Calculated properties

- O vacancy with 2 N in place of 2 O beside it near the interface of amorphous Al2O3 on bixbyite In2O3(001), 0.1 Å into the amorphous Al2O3 from interface 1: HISS (remark: one site in one model; a metastable level in HSE06; includes a wider rearrangement of the stack; the same calculation in HSE06 missed its lab check) +2/+1 ionization level above the VBM of bixbyite In$_2$O$_3$ 2.25 eV, +1/0 ionization level above the VBM of bixbyite In$_2$O$_3$ 2.16 eV